Calculated properties

## monoclinic ZrO2, Bi substitutional on Zr (Bi_Zr), charge +1, atom: Bi with 7 O at 2.08 to 2.33 Å, part of the defect
HSE06 ΔSCF on r2SCAN geometries results
remark: such values missed their lab check, which had only other elements; the frozen core may make Bi's shifts too large
Bi 4f XPS chemical shift vs. Bi on the Zr site (q = -1): 1.53 eV

## gaseous Mo(OMe)4⁻, quartet, anion of: tetramethoxomolybdenum
B2GP-PLYP-D3(BJ)//ωB97X-D3(BJ) results
remark: a ground state's spin is unsure
ΔE_elec (doublet − quartet): 0.16 eV

## gaseous CrO2Br, name: bromodioxochromium
PBE0-D3(BJ)//ωB97X-D3(BJ) results
remark: not checked against measurements; the double hybrid and the other functionals disagree
vertical ionization energy: 10.82 eV

## diamond cubic Si (space group Fd-3m), interstitial C next to interstitial F, charge -1
DFT (r2SCAN) results
remark: such values missed their lab check; one k-point can split like atoms by about 0.3 eV; the frozen core may make Si's shifts 10 to 20% too large
initial-state Si 2p core-level binding energy shift relative to the pristine crystal, averaged over 2 atoms at 3.6 Å from the defect center (higher value of 2 inequivalent site types at that distance): -0.27 eV
initial-state chemical shift of the Si 2p binding energy with respect to the defect-free host, averaged over 2 atoms located 3.7 Å from the center of the defect: -0.27 eV
Si 2p initial-state CLS (binding-energy scale, perfect-crystal reference) of one atom at a distance of 4.2 Å from the defect centre: -0.24 eV
mean Si 2p BE shift vs. defect-free bulk in the initial-state approximation (2 atoms 4.5 Å from the defect centre, lower-valued of 2 groups at this distance): -0.43 eV
Si 2p BE shift vs. defect-free bulk in the initial-state approximation (single atom 4.5 Å from the defect centre, higher-valued of 2 environments at this distance): -0.34 eV

## bare C54-TiSi2(001), F atom (bonded to Ti of the surface; one of 2 alike) of reacted F2 (split into 2 × F (on Ti)), coverage 0.64 per nm²
r2SCAN+rVV10 results
remark: the thin slab distorts; the surface is metastable, as it has a lower form; other products may be lower
adsorbate–surface F–Ti bond length: 1.80 angstrom
height h above the top non-H atom of the adsorbate-free slab: 1.9 angstrom

## alpha-Ga2O3 (space group #167), F substitutional on O (F_O), charge +1, no free-carrier scattering, 1e20 defects/cm³, averaged over directions
PBEsol (partly with r2SCAN force constants) + T-matrix and Boltzmann transport results
remark: the same calculation in r2SCAN missed its lab check on dopants that give free carriers
κ_lat at 300 K with the defects modeled as pure mass disorder: 15.2 W/(m K)

## a-InGaZnO4 (cooling rate 270 K/ps), O atom (bonded to 1 In, 1 Ga and 1 Zn; 3.31 Å from the defect) at an O vacancy holding one H (charge -1; as H on metal; the missing O was bonded to 2 In, 1 Ga and 1 Zn; nearest metals Zn at 1.8 Å, In at 1.8 Å, Ga at 1.9 Å, In at 2.7 Å and Ga at 3.3 Å)
DFT (r2SCAN) results
remark: not checked against measurements; a learned potential made the glass; it may ionize in a larger cell; metals trap two of the electrons, and in HSE06 such forms are almost never as stable as charge +1; includes a lasting rearrangement of the glass; without the cell's charged background, about 0.2 eV higher per unit of positive charge; with the core hole its sign may differ
initial-state oxygen 1s core-electron binding energy minus its mean value in the film without defects: -0.25 eV
initial-state O 1s core-level binding energy shift relative to the same atom in the defect-free structure: -0.26 eV

## amorphous SiO2 with 4.1 OH per 100 Å² of surface, MoCl5 adsorbed on a full inhibitor layer of bis(dimethylamino)dimethylsilane (bound by SiMe2(NMe2)2 + H* → SiC4H12N* + C2H7N; 2.1 per nm²), 1.45 nm² cell
optB88-vdW//r2SCAN+rVV10 results
remark: not checked against measurements; one patch of a glass that a learned potential made; the slab has a lower form
energy of molecular adsorption, with negative values meaning bound: -1.03 eV

## gas-phase reaction Co(EtCp)2 → Co(EtCp) + EtCp
ωB97M-V//PBE0-D3(BJ) results
remark: not checked against measurements; a ground state's spin is unsure
ΔHr(T = 298 K): 352.4 kJ mol⁻¹

## the reaction Al(Me-amd)(CH3)* → Al(Me-amd)* + CH3* on Al/Ir-terminated IrAl(110), Me-amd: N,N'-dimethylacetamidinate
RPBE//rev-vdW-DF2 results
reaction barrier measured from the adsorbed reactant: 0.16 eV

## single Rh adatom at a close-packed step of Ir(100)
transition-state theory on r2SCAN+rVV10 results
remark: this method missed its lab check on barriers
single-path rate of terrace migration by hopping at 25 °C: 1.6e-05 s⁻¹
single-path rate of terrace migration by hopping at 100 °C: 0.047 s⁻¹
single-path rate of terrace migration by hopping at 250 °C: 420 s⁻¹
single-path rate of terrace migration by hopping at 400 °C: 65000 s⁻¹

## ruthenium (0001) surface with adsorbed CHC, 1.02 nm² cell
rev-vdW-DF2 results
remark: at best metastable in rev-vdW-DF2
ΔEf per adsorbate at 9.8 nm^-2 vs. CH4(g) and H2(g), mean: 3.16 eV

## missing oxygen atom in amorphous In-Ga-Zn oxide with In, Ga and Zn in the atomic ratio 3:2:1, 174-atom sample no. 2
DD-PBE0 results
remark: a learned potential made the glass; not checked against measurements; corrected for the glass's own relaxation
depth of the thermodynamic transition level ε(+2/0) below the CBM, using the most stable site for each charge: 0.38 eV

## θ-CuAl2(001) slab with Al termination and an OH adsorbate layer, 1.46 nm² cell
r2SCAN+rVV10//rev-vdW-DF2 results
remark: not checked against measurements; the surface itself rearranges; may be far too high, as forms that rebuild the surface were set aside
ΔEf per adsorbate at 13.7 nm^-2 vs. H2O(g) and H2(g), mean: -1.69 eV
ΔEf per adsorbate at 15.1 nm^-2 vs. H2O(g) and H2(g), mean: -1.63 eV

## gaseous HOI⁺, doublet, cation of: hypoiodous acid
ωB97X-D3(BJ) results
mode 1 harmonic frequency (3 modes sorted low to high): 752 cm^-1
mode 2 harmonic frequency (3 modes sorted low to high): 1105 cm^-1
mode 3 harmonic frequency (3 modes sorted low to high): 3689 cm^-1

## dissociation step *BHOH → *BH + *OH on the (111) facet of Mo
rev-vdW-DF2 results
B–O distance in the transition state, breaking bond: 1.98 angstrom
magnitude of the imaginary vibrational wavenumber at the saddle point, slab kept rigid: 294 cm^-1
Bader charge on the adsorbate in the transition state (net): -1.09 e
ΔE_ZPE‡ for the forward reaction: -0.07 eV

## a-In2O3, O atom (bonded to 4 In at 2.10 to 2.27 Å), defect-free, quenched sample 2
r2SCAN with semicore states results
remark: such values missed their lab check; a learned potential made the glass
NQCC C_Q for ¹⁷O: 1.54 MHz

## amorphous In-Ga-Zn oxide (In:Ga:Zn = 10:1:1), O atom (bonded to 3 In and 1 Ga; 2.61 Å from the defect) at an O vacancy (charge +2; the missing O was bonded to 3 In; nearest metals In at 1.9 Å, In at 2.2 Å, In at 2.6 Å, In at 3.5 Å and In at 3.7 Å)
LAK on r2SCAN geometries results
remark: such values missed their lab check; a learned potential made the glass; the structure isn't a minimum in HSE06; includes a lasting rearrangement of the glass
NQCC C_Q for ¹⁷O: 2.53 MHz

## Zr4Al3 (space group #191), r2SCAN structure
hybrid DFT (HSE06) results
specific Sharvin conductance, (0001) plane: 0.465 ×10¹⁵ S/m²
specific Sharvin conductance, (10-10) plane: 0.284 ×10¹⁵ S/m²
specific Sharvin conductance, (11-20) plane: 0.282 ×10¹⁵ S/m²
specific Sharvin conductance, (10-11) plane: 0.433 ×10¹⁵ S/m²

## bare (001)-oriented C54 TiSi2 compared to amorphous HfO2 having 6.7 OH sites per square nanometer, initial uptake of MoO2Cl2 after the inhibitor 3-hexyne (100 Pa; a full layer wherever it stays), precursor at 10 Pa
transition-state theory on r2SCAN+rVV10 (no better than guessing on published processes) results
remark: this method missed its lab check on sticking probabilities; first steps on ideal surfaces, not a film's selectivity; one patch of a glass that a learned potential made; the slab has a lower form; this approach missed its lab check on selectivity; uptake on TiSi2(001) may be too high
log10(rate on TiSi2(001) / rate on HfO2) at 250 °C: 0.0
log10(rate on TiSi2(001) / rate on HfO2) at 400 °C: 0.0

## BaCu8As4 (space group #87), r2SCAN structure
DFT (r2SCAN) results
mean Fermi velocity vF: 5.01 ×10⁵ m/s

## reaction I2* → 2 I* on Al-terminated γ-TiAl(110)
rev-vdW-DF2 results
remark: this method missed its lab check; the saddle is mainly another motion than the bond's breaking
reaction barrier measured from the adsorbed reactant: 0.13 eV
transition-state level on the energy profile, with the gas-phase reactant as zero: -1.15 eV

## 2H-WSe2, Se monovacancy next to a P substitutional on Se (V_Se–P_Se), 2H polytype, at the measured lattice, charge -1, atom: P with 3 W at 2.42 to 2.46 Å, part of the defect
PBEsol ΔSCF on r2SCAN geometries results
remark: such values missed their lab check, which had only other elements
P 2p XPS chemical shift vs. P on the Se site (q = -1): 0.04 eV

## bare TiN(100) slab, reaction Mo(MeCp)(CO)2(NO) → O* + C8H7MoNO2* (Mo(MeCp)(CO)2(NO) = dicarbonyl(methylcyclopentadienyl)(nitrosyl)molybdenum) at a full inhibitor layer of bis(dimethylamino)dimethylsilane (bound by SiMe2(NMe2)2 → SiC4H12N* + C2H6N*; 1.1 per nm²), 1.78 nm² cell, gas at 10 Pa
transition-state theory on rev-vdW-DF2//r2SCAN+rVV10 results
remark: not checked against measurements; from a constrained structure, not a true saddle; its electronic state is in doubt; the rate leaves out the wait in a deeper state, so may be far too fast; the top may be a constrained point on the way into the layer; with estimated vibrations
Arrhenius activation energy Ea with the adsorbed state as initial state, T = 250 °C: 0.99 eV
log10 of the surface reaction rate constant relative to the adsorbed state, k in s⁻¹, T = 250 °C: 3.9
log10 kr (reverse reaction, kr in s⁻¹) at 250 °C: -7.8
lg of the reactive collision probability at the surface at 250 °C: -7.3